* electron-induced loss of a singly charged hydrogen cation from gas-phase AlHCl leaving neutral AlCl and 2 free electrons: PBE0-D3(BJ)//ωB97X-D3(BJ) (remark: not checked against measurements) minimum energy thermochemically required for the reaction at 0 K 15.18 eV
* gas-phase dissociative electron attachment e⁻ + Ir(acac)(CO) → Ir(acac)⁻ + CO, acac: acetylacetonato: B2GP-PLYP-D3(BJ)//ωB97X-D3(BJ) (remark: not checked against measurements; a ground state's spin is unsure) minimum energy thermochemically required for the reaction at 0 K 2.62 eV